{"compound": "LaNi₂Si₂", "space_group": "I4/mmm", "method": "r2SCAN", "C11 [GPa]": 233, "C12 [GPa]": 69.9, "C13 [GPa]": 90.1, "C33 [GPa]": 161, "C44 [GPa]": 75.9, "C66 [GPa]": 52.7}
{"compound": "RbZn(HSeO₃)₂Br", "space_group": "P2/c", "method": "r2SCAN", "modulus of rigidity [GPa]": 14.0, "Young's modulus E [GPa]": 35.7, "Poisson coefficient": 0.28, "density [g/cc]": 3.81, "incompressibility K [GPa]": 23.8, "universal anisotropy index (5G_V/GR + KV/KR − 6)": 1.4}
{"compound": "SrHg₂O₂Cl₂", "space_group": "P2₁/c", "method": "r2SCAN", "bulk modulus K [GPa]": 46}
{"compound": "chalcopyrite LiInTe₂", "method": "r2SCAN+rVV10", "C11 [GPa]": 36.0, "C12 [GPa]": 21.1, "C13 [GPa]": 24.3, "C33 [GPa]": 40.3, "C44 [GPa]": 17.1, "C66 [GPa]": 14.4}
{"compound": "Ce₅Ta₂O₁₂", "space_group": "C2/m", "method": "r2SCAN+U", "magnitude of the spin contribution to the cerium magnetic moment in the presence of SOC [Bohr magnetons]": 0.93, "magnitude of the spin contribution to the tantalum magnetic moment in the presence of SOC [Bohr magnetons]": 0.16}
{"compound": "Cu₆MnTaSe₈", "space_group": "F-43m", "method": "r2SCAN", "occupied Se 4p band center relative to the valence band maximum [eV]": -3.37}
{"compound": "CeCdPN", "space_group": "R-3m", "method": "r2SCAN", "computed VBM–CBM gap [eV]": 0.63}
{"compound": "BaGaB₄O₈(OH)·H₂O", "space_group": "P-1", "method": "r2SCAN", "ΔEf [eV/atom]": -2.31}
{"compound": "La₂Ni₉In", "space_group": "Cmmm", "method": "r2SCAN", "modulus of rigidity [GPa]": 56.0, "Young's modulus E [GPa]": 148, "Poisson coefficient": 0.32, "density [g/cc]": 8.55, "incompressibility K [GPa]": 135, "universal anisotropy index (5G_V/GR + KV/KR − 6)": 0.37}
{"compound": "Cs₄CaGe₃Br₁₂", "space_group": "Im-3m", "method": "r2SCAN+SOC", "spin splitting ΔEVB [meV]": 0.00, "spin-splitting coefficient αVB [eV Å]": 0.00, "conduction-band split-off energy [eV]": 0.14, "spin splitting of the conduction band [meV]": 0.00, "CB spin-splitting coefficient α [eV Å]": 0.00}
{"compound": "Rb2SrCr2O8", "space_group": "R-3m", "method": "r2SCAN", "bulk modulus K [GPa]": 43}
{"compound": "IrZn₂", "space_group": "I4/mmm", "method": "r2SCAN", "ΔEf [eV/atom]": -0.23}